Computed values

formula; symmetry; case; theory; remark; substitution energy [eV]
HfGeSe; P4/nmm, no. 129; Cl_Se center, 1 in 16; r²SCAN+D3(BJ); doubtful; 0.48
SrPt4P6; C2/c; Y substituting for Sr, 1 in 4; r²SCAN; -; 0.03
Y2AuZn7; C222, no. 21; Al_Zn center (site 2 of 5), 1 in 21; PBEsol; -; -0.36
Mn2Pd6Sn; P-1; Mo substituting for Mn, 1 in 8; PBEsol; -; 0.49
In5AlP4As2; Pm, no. 6; Hg_Al center, 1 in 4; r²SCAN+rVV10; -; 2.29
Cd5ZnSe6; P1, no. 1; In_Cd center (site 1 of 5), 1 in 10; r²SCAN; -; 1.01
pyrite-type IrO2; -; N_O center, 1 in 16; r²SCAN; -; 1.92
NbMoCN; P-6m2, no. 187; Ti_Mo center, 1 in 8; r²SCAN; -; -1.70
Co2NiB; C2, no. 5; Fe_Ni center, 1 in 8; PBEsol; -; -0.04
ordered Zr0.5Ti0.5PtSi; P-4m2, no. 115; Ga_Si center (site 2 of 2), 1 in 8; BEEF-vdW; -; 0.62
ordered Hg0.5Zn0.5Se0.25Te0.75; R3m, no. 160; As_Se center, 1 in 4; HSE06; -; 1.65
MgIr2In; Fm-3m; Cd substituting for Mg, 1 in 8; PBEsol; -; 1.19